First-principles data

orthorhombic SiTi (Cmmm), (010)-oriented surface, 6.2-Å-thick slab by r2SCAN meta-GGA → E$_{vac}$ − E$_{F}$ 3.6 eV
pyrite-type PdSb$_{2}$ by GGA-PBEsol → a-axis lattice constant 6.461 Å, ρ 8.616 g cm⁻³, mean nearest-neighbor separation 2.674 Å, minimum nearest-neighbour distance 2.674 Å; vs measured: a = 6.45 Å (C2 (pyrite type), diffraction), density 8.625 g/cm³ (pyrite, 298 K)
rhombohedral MoSeTe (R3m) by r2SCAN+D3(BJ) → a-axis lattice constant 3.423 Å, cell length c 20.27 Å
rhombohedral SeTeW (R3m), free-standing 2D crystal, 2L by r2SCAN+D3(BJ) → calculated direct gap E$_{g}$,dir 0.877 eV
anatase-type O$_{2}$Zr (I4$_{1}$/amd), (110)-oriented surface, 5.7-Å-thick slab by HSE06@PBE → conduction band minimum below the vacuum level 2.1 eV; vs measured: O2Zr (phase not stated): electron affinity 2.5 eV
PdSe2 (Pa-3), neutral Pd vacancy, 24-atom cell, Pd-rich by GGA-PBEsol → formation energy E$_{f}$ 0.9 eV
orthorhombic O$_{5}$Ta$_{2}$ (Pmmn), Hf replacing Ta, Hf doping level: 25% by HSEsol (remark: doubtful) → total spin magnetic moment of the cell 0.998 μ_B
triclinic GeO$_{14}$P$_{4}$Sn (P1) by HSE06 hybrid DFT → calculated maximum gap around the Fermi energy 5.839 eV, calculated HOMO-LUMO energy gap ΔE$_{HL}$ 5.839 eV
4H-SnSe2 (P63mc), neutral Se vacancy (site 1 of 2), under -3% of biaxial strain in the (0001) plane, 24-atom cell by PBE+D3(BJ) → average nearest-neighbor outward relaxation at the defect site -0.007 Å, maximum host-atom displacement 0.551 Å
orthorhombic O$_{4}$Sn$_{3}$Zn (Pmm2) by r2SCAN+D3(BJ) → directional harmonic mean hole mass ⟨1/m$_{h}$*⟩⁻¹ 0.531 m₀
trigonal PtS$_{2}$ (P-3m1), free-standing 2D crystal, 2L by GGA-PBEsol → electron effective mass m* 0.37 m₀
alumotantite (AlO$_{4}$Ta), (010)-oriented surface, 11.3-Å-thick slab by GGA-PBE → conduction band minimum below the vacuum level 3.6 eV